1. [Co(C2H4NO2)3]⁻(aq), octahedral, quartet, ligand bound by 3 amine N and 3 carboxyl O; ligand, in any protonation state: glycinate: B3LYP-D4/C-PCM with no outer waters internuclear distance between the most positively charged H and the N bonded to it 1.021 Å, ZPE 550.0 kJ/mol, number of atoms directly bonded to the cobalt atom 6